BiMgTeI3 (space group P3m1) / r2SCAN+rVV10 / density: 5.60 g/cm³ / energy above competing phases: 11 meV/atom / cohesive energy: 2.68 eV/atom